triclinic Cd2SnPbGe2P2As2 (P1, no. 1) (+0.8% (100) biaxial strain) was studied in MACE-MPA-0 (machine-learned potential), where its lowest q = 0 optical phonon frequency ν_opt (minus sign if imaginary) equals 28.70 1/cm.

cubic barium hexafluorostannate (Fm-3m, no. 225) (+1.6% biaxial strain parallel to (001), zero out-of-plane strain) was studied in GGA-PBEsol, where its lowest q = 0 optical phonon frequency ν_opt (minus sign if imaginary) equals 40.38 1/cm, its mean high-frequency relative permittivity equals 1.869, its static refractive index n(0) averaged over directions equals 1.367 and its double refraction (n_e − n_o) equals 0.004.

tetragonal AlGaSe5 (I-4, no. 82) (external pressure of 0.5 GPa) was studied in r²SCAN, where its lowest q = 0 optical phonon frequency ν_opt (minus sign if imaginary) equals 92.61 1/cm, its mean high-frequency relative permittivity equals 8.866, its static refractive index n(0) averaged over directions equals 2.978 and its double refraction (n_e − n_o) equals -0.660.

monoclinic MgCd2ZnSe4 (Pm, no. 6) (external pressure of 1 GPa) was studied in GGA-PBEsol, where its lowest q = 0 optical phonon frequency ν_opt (minus sign if imaginary) equals 29.74 1/cm.

Within HSE03, cubic Nb6RhAu (Pm-3, no. 200) is found to have a lowest q = 0 optical phonon frequency ν_opt (minus sign if imaginary) of 66.54 1/cm.

BeZnSe2 (Pna21) was studied in GGA-PBEsol, where its lowest q = 0 optical phonon frequency ν_opt (minus sign if imaginary) equals 65.89 1/cm, its mean high-frequency relative permittivity equals 6.683 and its static refractive index n(0) averaged over directions equals 2.585.

Within GGA-PBEsol, hexagonal molybdenum dinitride (P6_3/mmc, no. 194) (+1.2% uniaxial deformation along [11-20]) is found to have a lowest q = 0 optical phonon frequency ν_opt (minus sign if imaginary) of 160.7 1/cm, a direction-averaged lattice contribution to the thermal conductivity at 300 K of 121.4 W/m·K, a lattice thermal conductivity perpendicular to the c axis at 300 K of 119.1 W/m·K, a lattice thermal conductivity parallel to c (300 K) of 126.0 W/m·K and a directionally averaged lattice thermal conductivity at 300 K without isotope scattering of 169.1 W/m·K.

Within GGA-PBEsol, HfO2 (Pca21) (+0.5% uniaxial strain along [100]) is found to have a lowest q = 0 optical phonon frequency ν_opt (minus sign if imaginary) of 119.7 1/cm, a direction-averaged lattice contribution to the thermal conductivity at 300 K of 10.90 W/m·K and a directionally averaged lattice thermal conductivity at 300 K without isotope scattering of 10.94 W/m·K. Measurements on unstrained HfO2 (phase not stated) find a thermal conductivity of 1.1 W/(m K) (298 K).